At the HSE06, on the structure from r²SCANh, of the electrons alone, at long wavelengths level, HgP in R-3m, rhombohedral shows a refractive index in HSE06 of 4.728 and a birefringence in HSE06 of 1.342. According to HSE06, on the structure from r²SCAN, of the electrons alone, at long wavelengths, ilmenite-type MnSnO3 has a refractive index in HSE06 of 2.001 and a birefringence in HSE06 of 0.069. According to HSE06, on the structure from r²SCAN+U, of the electrons alone, at long wavelengths, SrV2O6 in Pnma, orthorhombic has a refractive index in HSE06 of 2.010 and a birefringence in HSE06 of 0.168. At the HSE06, on the structure from r²SCANh, of the electrons alone, at long wavelengths level, Sc2MoO6 in P42/mnm shows a refractive index in HSE06 of 2.247 and a birefringence in HSE06 of 0.090. According to HSE06, on the structure from r²SCAN, of the electrons alone, at long wavelengths, MgSc2O4 in Fd-3m, cubic has a refractive index in HSE06 of 1.867 and a birefringence in HSE06 of 0.000. According to HSE06, on the structure from r²SCANh, of the electrons alone, at long wavelengths, zinc-blende InP in F-43m, cubic has a refractive index in HSE06 of 3.017 and a birefringence in HSE06 of 0.000. When it is measured, the refractive index is 3.17 (at 1500 nm). According to HSE06, on the structure from B3LYP, of the electrons alone, at long wavelengths, PoO2 in Fm-3m, cubic has a refractive index in HSE06 of 2.673 and a birefringence in HSE06 of 0.000. At the HSE06, on the structure from r²SCANh, of the electrons alone, at long wavelengths level, In2AlN3 in Cmc21 shows a refractive index in HSE06 of 2.369 and a birefringence in HSE06 of 0.021. According to HSE06, on the structure from r²SCANh, of the electrons alone, at long wavelengths, Ca3Pb2O7 in Cmc2_1, orthorhombic has a refractive index in HSE06 of 2.080 and a birefringence in HSE06 of 0.057. According to HSE06, on the structure from r²SCAN+U, of the electrons alone, at long wavelengths, SrLaNiRuO6 in Pc, monoclinic has a refractive index in HSE06 of 2.370 and a birefringence in HSE06 of 0.018. According to HSE06, on the structure from r²SCAN+U, of the electrons alone, at long wavelengths, TiV2O4 in Fd-3m, cubic has a refractive index in HSE06 of 2.441 and a birefringence in HSE06 of 0.000. At the HSE06, on the structure from r²SCAN, of the electrons alone, at long wavelengths level, KCuTe in P63/mmc shows a refractive index in HSE06 of 2.381 and a birefringence in HSE06 of 0.620.